DFT results

amorphous In-Ga-Zn oxide (In:Ga:Zn = 1:3:6), O atom (bonded to 1 In, 1 Ga and 1 Zn; 3.78 Å from the defect) at an O vacancy holding two H (charge 0; as two H on metals; the missing O was bonded to 3 In and 1 Zn; nearest metals Zn at 2.3 Å, In at 2.3 Å, In at 2.4 Å, In at 2.5 Å and In at 3.0 Å)
functional: r2SCAN
remark: such values missed their lab check; a learned potential made the glass
C_Q (e²qQ/h) of ¹⁷O: 4.78 MHz
EFG tensor asymmetry: 0.88

W in No. 229, chromium on a tungsten site at a coherent twin boundary (CTB) on (112)
functional: r2SCAN
remark: not checked against measurements; the guest's magnetic state differs between sites
E<sub>seg</sub> at the site nearest the fault plane, negative for binding: 0.107 eV
segregation energy at the lowest-energy site near the fault (negative = bound): -0.121 eV